Simulation summary

## C6H6 adsorbed on Mo(111)
rev-vdW-DF2 results
remark: this method missed its lab check on binding energies
harmonic-oscillator adsorption free energy at 10 Pa, 200 °C: -0.82 eV
harmonic-oscillator adsorption free energy at 10 Pa, 300 °C: -0.56 eV
harmonic-oscillator adsorption free energy at 10 Pa, 400 °C: -0.31 eV

## RuO2 adsorbed on Ru/Si-terminated CsCl-type RuSi(110)
optB88-vdW//rev-vdW-DF2 results
remark: the same calculation in rev-vdW-DF2 missed its lab check on binding energies; the surface itself rearranges
harmonic-oscillator adsorption free energy at 10 Pa, 200 °C: -3.96 eV
harmonic-oscillator adsorption free energy at 10 Pa, 300 °C: -3.67 eV
harmonic-oscillator adsorption free energy at 10 Pa, 400 °C: -3.39 eV

## AlH(N(CH3)2)2/CoAl(110) (Al/Co-terminated)
r²SCAN+rVV10//rev-vdW-DF2 results
remark: the same calculation in rev-vdW-DF2 missed its lab check on binding energies; some starts fell apart, so it may be short-lived; the slab's lower magnetic state isn't used
harmonic-oscillator adsorption free energy at 10 Pa, 200 °C: -2.09 eV
harmonic-oscillator adsorption free energy at 10 Pa, 300 °C: -1.79 eV
harmonic-oscillator adsorption free energy at 10 Pa, 400 °C: -1.48 eV

## NiI2 adsorbed on Al/Ni-terminated NiAl(110)
RPBE//rev-vdW-DF2 results
remark: the same calculation in rev-vdW-DF2 missed its lab check on binding energies
harmonic-oscillator adsorption free energy at 10 Pa, 200 °C: -0.91 eV
harmonic-oscillator adsorption free energy at 10 Pa, 300 °C: -0.63 eV
harmonic-oscillator adsorption free energy at 10 Pa, 400 °C: -0.36 eV

## HN(CH3)2 on the Si-terminated C49-TiSi2(021) surface (a < c < b)
optB88-vdW//rev-vdW-DF2 results
remark: the same calculation in rev-vdW-DF2 missed its lab check on binding energies
harmonic-oscillator adsorption free energy at 10 Pa, 200 °C: 0.15 eV
harmonic-oscillator adsorption free energy at 10 Pa, 300 °C: 0.41 eV
harmonic-oscillator adsorption free energy at 10 Pa, 400 °C: 0.65 eV

## RuO4 on Ru(10-15)
rev-vdW-DF2 results
remark: this method missed its lab check on binding energies
harmonic-oscillator adsorption free energy at 10 Pa, 200 °C: -5.25 eV
harmonic-oscillator adsorption free energy at 10 Pa, 300 °C: -4.98 eV
harmonic-oscillator adsorption free energy at 10 Pa, 400 °C: -4.71 eV

## AlH2F on Rh(111)
RPBE//rev-vdW-DF2 results
remark: the same calculation in rev-vdW-DF2 missed its lab check on binding energies; a bond is so stretched that an adsorbate may be little more than its pieces
harmonic-oscillator adsorption free energy at 10 Pa, 200 °C: -1.74 eV
harmonic-oscillator adsorption free energy at 10 Pa, 300 °C: -1.50 eV
harmonic-oscillator adsorption free energy at 10 Pa, 400 °C: -1.26 eV

## HCl on Al/Rh-terminated RhAl(110)
r²SCAN+rVV10//rev-vdW-DF2 results
remark: the same calculation in rev-vdW-DF2 missed its lab check on binding energies; some starts fell apart, so it may be short-lived
harmonic-oscillator adsorption free energy at 10 Pa, 200 °C: 0.67 eV
harmonic-oscillator adsorption free energy at 10 Pa, 300 °C: 0.85 eV
harmonic-oscillator adsorption free energy at 10 Pa, 400 °C: 1.04 eV

## CH3CH(CH3)CH3 adspecies on the Al termination of Al3Ti(110)
r²SCAN+rVV10//rev-vdW-DF2 results
remark: the same calculation in rev-vdW-DF2 missed its lab check on binding energies
harmonic-oscillator adsorption free energy at 10 Pa, 200 °C: 0.76 eV
harmonic-oscillator adsorption free energy at 10 Pa, 300 °C: 0.98 eV
harmonic-oscillator adsorption free energy at 10 Pa, 400 °C: 1.19 eV

## surface-bound HF on PtSi (011) in the b < a < c axis setting, Si-terminated
rev-vdW-DF2 results
remark: this method missed its lab check on binding energies
harmonic-oscillator adsorption free energy at 10 Pa, 200 °C: 0.70 eV
harmonic-oscillator adsorption free energy at 10 Pa, 300 °C: 0.88 eV
harmonic-oscillator adsorption free energy at 10 Pa, 400 °C: 1.06 eV

## CH3NH2 surface species on an WSi2(112) slab (tetragonal, Si-terminated)
optB88-vdW//rev-vdW-DF2 results
remark: the same calculation in rev-vdW-DF2 missed its lab check on binding energies
harmonic-oscillator adsorption free energy at 10 Pa, 200 °C: 0.00 eV
harmonic-oscillator adsorption free energy at 10 Pa, 300 °C: 0.25 eV
harmonic-oscillator adsorption free energy at 10 Pa, 400 °C: 0.49 eV

## Ir(CH2CHCH2)3 adsorbed on Ir(111)
optB88-vdW//rev-vdW-DF2 results
remark: the same calculation in rev-vdW-DF2 missed its lab check on binding energies
harmonic-oscillator adsorption free energy at 10 Pa, 200 °C: -0.07 eV
harmonic-oscillator adsorption free energy at 10 Pa, 300 °C: 0.21 eV
harmonic-oscillator adsorption free energy at 10 Pa, 400 °C: 0.49 eV

## C2H6 on Si/Ti-terminated Ti5Si3(0001)
rev-vdW-DF2 results
remark: this method missed its lab check on binding energies; the program warned about an electronic state
harmonic-oscillator adsorption free energy at 10 Pa, 200 °C: 0.68 eV
harmonic-oscillator adsorption free energy at 10 Pa, 300 °C: 0.89 eV
harmonic-oscillator adsorption free energy at 10 Pa, 400 °C: 1.10 eV

## SiCl2(CH3)2 on Cu(111)
r²SCAN+rVV10//rev-vdW-DF2 results
remark: the same calculation in rev-vdW-DF2 missed its lab check on binding energies
harmonic-oscillator adsorption free energy at 10 Pa, 200 °C: 0.64 eV
harmonic-oscillator adsorption free energy at 10 Pa, 300 °C: 0.87 eV
harmonic-oscillator adsorption free energy at 10 Pa, 400 °C: 1.10 eV

## SiBr2* on the Si-terminated hexagonal MoSi2(10-11) surface
rev-vdW-DF2 results
remark: this method missed its lab check on binding energies; some starts fell apart, so it may be short-lived
harmonic-oscillator adsorption free energy at 10 Pa, 200 °C: -1.10 eV
harmonic-oscillator adsorption free energy at 10 Pa, 300 °C: -0.84 eV
harmonic-oscillator adsorption free energy at 10 Pa, 400 °C: -0.57 eV

## PH3 adsorbed on Si-terminated CoSi2(111)
r²SCAN+rVV10//rev-vdW-DF2 results
remark: the same calculation in rev-vdW-DF2 missed its lab check on binding energies
harmonic-oscillator adsorption free energy at 10 Pa, 200 °C: -0.30 eV
harmonic-oscillator adsorption free energy at 10 Pa, 300 °C: -0.05 eV
harmonic-oscillator adsorption free energy at 10 Pa, 400 °C: 0.19 eV

## CH3Br on N/Ti-terminated TiN(100)
r²SCAN+rVV10//rev-vdW-DF2 results
remark: the same calculation in rev-vdW-DF2 missed its lab check on binding energies
harmonic-oscillator adsorption free energy at 10 Pa, 200 °C: 0.52 eV
harmonic-oscillator adsorption free energy at 10 Pa, 300 °C: 0.73 eV
harmonic-oscillator adsorption free energy at 10 Pa, 400 °C: 0.94 eV

## cod adsorbed on Al-terminated θ-CuAl2(001), cod: 1,5-cyclooctadiene
optB88-vdW//rev-vdW-DF2 results
remark: the same calculation in rev-vdW-DF2 missed its lab check on binding energies
harmonic-oscillator adsorption free energy at 10 Pa, 200 °C: -0.04 eV
harmonic-oscillator adsorption free energy at 10 Pa, 300 °C: 0.24 eV
harmonic-oscillator adsorption free energy at 10 Pa, 400 °C: 0.52 eV

## CH2NH adspecies on the Al termination of RuAl(100)
rev-vdW-DF2 results
remark: this method missed its lab check on binding energies
harmonic-oscillator adsorption free energy at 10 Pa, 200 °C: -0.43 eV
harmonic-oscillator adsorption free energy at 10 Pa, 300 °C: -0.16 eV
harmonic-oscillator adsorption free energy at 10 Pa, 400 °C: 0.11 eV

## Al(Me-amd)(C2H5)2 adsorbed on Al/Ir-terminated IrAl(110), Me-amd: N,N'-dimethylacetamidinate
optB88-vdW//rev-vdW-DF2 results
remark: the same calculation in rev-vdW-DF2 missed its lab check on binding energies
harmonic-oscillator adsorption free energy at 10 Pa, 200 °C: -0.36 eV
harmonic-oscillator adsorption free energy at 10 Pa, 300 °C: 0.01 eV
harmonic-oscillator adsorption free energy at 10 Pa, 400 °C: 0.37 eV

## SiH4 on Si-terminated RhSi(011) in the MnP structure, indexed with b < a < c
rev-vdW-DF2 results
remark: this method missed its lab check on binding energies
harmonic-oscillator adsorption free energy at 10 Pa, 200 °C: 0.65 eV
harmonic-oscillator adsorption free energy at 10 Pa, 300 °C: 0.86 eV
harmonic-oscillator adsorption free energy at 10 Pa, 400 °C: 1.08 eV

## SiH3N(CH3)2 on Co/Si-terminated CoSi(100)
r²SCAN+rVV10//rev-vdW-DF2 results
remark: the same calculation in rev-vdW-DF2 missed its lab check on binding energies; some starts fell apart, so it may be short-lived; the slab's lower magnetic state isn't used
harmonic-oscillator adsorption free energy at 10 Pa, 200 °C: -0.92 eV
harmonic-oscillator adsorption free energy at 10 Pa, 300 °C: -0.64 eV
harmonic-oscillator adsorption free energy at 10 Pa, 400 °C: -0.35 eV

## TaBr4 adsorbed on (10-11)-oriented ε-TaN terminated by nitrogen atoms
r²SCAN+rVV10//rev-vdW-DF2 results
remark: the same calculation in rev-vdW-DF2 missed its lab check on binding energies; some starts fell apart, so it may be short-lived
harmonic-oscillator adsorption free energy at 10 Pa, 200 °C: -4.23 eV
harmonic-oscillator adsorption free energy at 10 Pa, 300 °C: -3.93 eV
harmonic-oscillator adsorption free energy at 10 Pa, 400 °C: -3.64 eV

## SiBr3I adsorbed on Si-terminated TiSi(210) (axes b < c < a)
optB88-vdW//rev-vdW-DF2 results
remark: the same calculation in rev-vdW-DF2 missed its lab check on binding energies; some starts fell apart, so it may be short-lived
harmonic-oscillator adsorption free energy at 10 Pa, 200 °C: 0.27 eV
harmonic-oscillator adsorption free energy at 10 Pa, 300 °C: 0.53 eV
harmonic-oscillator adsorption free energy at 10 Pa, 400 °C: 0.80 eV

## CH3CH2NHCH3 on Ni(111)
r²SCAN+rVV10//rev-vdW-DF2 results
remark: the same calculation in rev-vdW-DF2 missed its lab check on binding energies
harmonic-oscillator adsorption free energy at 10 Pa, 200 °C: -0.01 eV
harmonic-oscillator adsorption free energy at 10 Pa, 300 °C: 0.25 eV
harmonic-oscillator adsorption free energy at 10 Pa, 400 °C: 0.51 eV

## Hacac adsorbed on Ni/Si-terminated NiSi(111), Hacac: acetylacetone (enol)
r²SCAN+rVV10//rev-vdW-DF2 results
remark: the same calculation in rev-vdW-DF2 missed its lab check on binding energies
harmonic-oscillator adsorption free energy at 10 Pa, 200 °C: -0.60 eV
harmonic-oscillator adsorption free energy at 10 Pa, 300 °C: -0.28 eV
harmonic-oscillator adsorption free energy at 10 Pa, 400 °C: 0.04 eV